Q: What does PBE give for FeTe (iron monotelluride) [No. 194] (same cell size and shape as MnTe)?
A: The theoretical energy band gap is 0.00 eV.

Q: What does PBE+D3(BJ) give for ordered GaSe0.75S0.25 [No. 156] (+2% uniaxial deformation along [1-100])?
A: The theoretical energy band gap is 0.72 eV.